Computed values

La13Mg2 in P-1, triclinic by DFT-r2SCAN => heat of formation -0.01 eV atom⁻¹
C8H4BrNO3 in Pna21, orthorhombic by r²SCAN+rVV10 shifted to the HSE06 gap => optical absorption edge at 1 μm⁻¹ (direct transitions only) 3.58 eV, calculated optical absorption onset relative to Eg 0.00 eV, optical absorption edge at 10 μm⁻¹ (direct transitions only) 3.61 eV, absorption coefficient at 589 nm from direct transitions 0.00 per μm, maximum theoretical PV efficiency for a 0.5-micrometer-thick absorber (direct absorption only) 1.0 %
Fe2H2Br7 in P1 by r²SCAN+U+rVV10 => ΔE_hull 97 meV atom⁻¹, theoretical density 3.74 g/cm3
SrZnSbF in P4/nmm, tetragonal by DFT-r2SCAN => n(F 2p) per atom summed over filled states 5.8, VBM-referenced center of mass of the occupied F 2p partial DOS -6.62 eV
Ca2Pt3GaSi4 in P-4m2, tetragonal by DFT-r2SCAN => n(Si 3p) per atom summed over filled states 3.0, occupied Si 3p band center relative to the Fermi level -3.92 eV
FeIr2 in C2/m, monoclinic by DFT-HSE06 => calculated band gap 0.00 eV
V2O3F in Amm2 by r²SCAN+U shifted to the HSE06 gap => long-wavelength refractive index 2.49, optical permittivity ε_opt 6.20, index of refraction n for 589 nm light 3.22, long-wavelength Δn 0.205, 589 nm birefringence 0.420, optical absorption edge at 1 μm⁻¹ (direct transitions only) 2.12 eV
Rh4Pd2In2C in P4/mmm by DFT-r2SCAN => elastic modulus c11 302 GPa, elastic modulus c12 129 GPa, elastic modulus c13 162 GPa, elastic modulus c33 241 GPa, elastic modulus c44 89.3 GPa, elastic modulus c66 58.2 GPa
TlPbBiCl6 in P-31c, trigonal by r²SCAN+rVV10 => calculated min. direct gap 3.21 eV, calculated band gap including spin-orbit coupling 2.37 eV
Ru2MnAl in P4/mmm, tetragonal by DFT-r2SCAN => imaginary dielectric function ε2 (interband only) at 3 eV 20, imaginary dielectric function ε2 (interband only) at 5 eV 8.6
Sr2Ag3ZnAl4 in P-4m2, tetragonal by DFT-r2SCAN => average Sr Bader charge 1.38 e, average Ag Bader charge -1.70 e, average Zn Bader charge -0.80 e, average Al Bader charge 0.79 e
Ca3SnI2 in Immm, orthorhombic by r²SCAN+rVV10 => electron effective mass along [100] 0.24 m₀, electron effective mass along c 0.34 m₀, electron effective mass along [010] 0.88 m₀